DFT results

## rhombohedral Mg3MoO6 (R-3), (12-32)-oriented surface
r²SCAN results
remark: perhaps lowered by a distortion
surface formation energy: 1.04 J m-2

## Fm-3m Au(100) on P21/c HfO2(11-1)
r2SCAN+rVV10 with HSE06 band edges results
remark: this method failed a lab check: a barrier's change between two metals on one substrate
E_c − E_F at the interface: 2.45 eV
E_F − E_v at the interface: 3.22 eV
lab value: Au on HfO2: Schottky barrier for electrons = 3.7 eV (film, internal photoemission)